Calculated properties

PBEsol predicts that AgLaSe3Sr(100) surface (P21/m) (15.3 Å film) has a conduction band minimum below the vacuum level of 4.0 eV.
HLE17 gives BeTe2Zn(11-20) surface (P3m1) (10.3 Å film) a conduction band minimum below the vacuum level of 3.9 eV.
PBEsol predicts that Br6CrCs2K(110) surface (Fm-3m) (15.7 Å film) has a conduction band minimum below the vacuum level of 4.1 eV.
r2SCAN gives Na2PS4Tl(100) surface (I-42m) (7.0 Å film) a conduction band minimum below the vacuum level of 3.2 eV.
PBEsol gives AlInSb2(11-20) surface (R3m) (6.7 Å film) a conduction band minimum below the vacuum level of 4.7 eV.
r2SCAN+D3(BJ) gives a two-dimensional (2D) nanosheet of C2N2H5Cl (Cmc21) (1 layer) (remark: doubtful) a conduction band minimum below the vacuum level of 2.0 eV.
r2SCAN predicts that CdS2Zn(010) surface (Pmc21) (6.9 Å film) has a conduction band minimum below the vacuum level of 3.7 eV.
r2SCAN gives the (110) surface of Pb2Sn2S3Se (P4mm) (5.9 Å film) a conduction band minimum below the vacuum level of 2.7 eV.
HSE12s+SOC gives Ga3In2PSb4(11-20) surface (R3m) (6.5 Å film) a conduction band minimum below the vacuum level of 4.5 eV.
LAK gives AlAsCdSe(11-20) surface (R3m) (6.2 Å film) a conduction band minimum below the vacuum level of 4.1 eV.
r2SCAN+D3(BJ) predicts that Ba2GeO2S2(010) surface (P21/m) (15.3 Å film) has a conduction band minimum below the vacuum level of 2.4 eV.
optPBE-vdW predicts that the (100) surface of Zn2SnSiAs4 (I-42m) (14.2 Å film) has a conduction band minimum below the vacuum level of 4.9 eV.